Computed values

* TaSn (P213), (001) surface, 5.4 Å film: DFT (PBEsol) surface energy σ 1.42 J/m2